{"compound": "diamond cubic Si", "space_group": "Fd-3m", "system": "Se on Si's site, charge +2", "method": "r²SCAN", "Se–Si distance to the 4 nearest Si neighbors [Å]": 2.51, "Se–Si bond-stretching force constant (4 nearest Si neighbours) [eV/Å²]": 2.5}